Simulation summary

With r2SCAN, we obtain for Be_i in amorphous Ta₅₀N₃₂O₁₈ (geometry-optimized from the largest cavities, site average) (remark: a learned potential made the glass) a magnetic moment of Be at rest of 0 μB and a separation of the beryllium atom from its closest neighbor in the relaxed state of 1.60 Å.